Calculated properties

HSE06 hybrid DFT run on near-interfacial silicon vacancy in a SiO₂/Si₀.₅Ge₀.₅ heterostructure ((001) orientation, Si₀.₅Ge₀.₅ strained in plane to match silicon), Si₀.₅Ge₀.₅ side of interface 1, d = 4.9 Å, NN = 2 Ge + 2 Si (remark: one site in one model; a nearby site is lower; a lower state of another sort isn't counted; this method missed its lab check) finished: transition level above valence band of Si0.5Ge0.5 (-1/-2) = 0.46 eV, transition level below conduction band of Si0.5Ge0.5 (-1/-2) = 0.27 eV, transition level above valence band of amorphous SiO2 (-1/-2) = 4.44 eV, transition level below conduction band of amorphous SiO2 (-1/-2) = 3.03 eV